First-principles data

ullmannite-type IrSbSe (space group P213), interstitial He; DFT-r2SCAN; total magnetic moment of the cell with one extra He atom relative to the pristine cell 0.00 μ_B
CaCu4P2 (space group P42/mnm), interstitial He; DFT-r2SCAN; total magnetic moment of the cell with one extra He atom relative to the pristine cell 0.00 μ_B
rock salt ThSb, helium interstitial (He_{i}); DFT-r2SCAN; total magnetic moment of the cell with one extra He atom relative to the pristine cell 0.00 μ_B
P2 Ta1 (space group C2/m), helium interstitial (He_{i}); DFT-r2SCAN; total magnetic moment of the cell with one extra He atom relative to the pristine cell 0.00 μ_B
N4 Ta1 Y3 (space group Cmmm), helium interstitial (He_{i}); DFT-r2SCAN; total magnetic moment of the cell with one extra He atom relative to the pristine cell 0.00 μ_B
O2 Sr1 Zn1 (space group Pnma), helium interstitial (He_{i}); DFT-r2SCAN; total magnetic moment of the cell with one extra He atom relative to the pristine cell 0.00 μ_B
Hf1 N5 Y4 (space group I4/m), helium interstitial (He_{i}); DFT-r2SCAN; total magnetic moment of the cell with one extra He atom relative to the pristine cell 0.00 μ_B
Ag3 Mg5 (space group P4/mmm), helium interstitial (He_{i}); DFT-r2SCAN; total magnetic moment of the cell with one extra He atom relative to the pristine cell 0.00 μ_B